Simulation summary

Hf1 Pt1 Se3 Te1 [C2/m, no. 12] was studied in r2SCAN+D3(BJ), where its average interlayer spacing equals 6.348 Å. Mo1 Re1 S4 [Pc, no. 7] was studied in r2SCAN+D3(BJ), where its average interlayer spacing equals 6.119 Å. Within r2SCAN+D3(BJ), Pt1 Se4 [P2_1/c, no. 14] is found to have an average interlayer spacing of 6.622 Å. Within r2SCAN+D3(BJ), Mg2VBr6 [C2/m] is found to have an average interlayer spacing of 6.249 Å.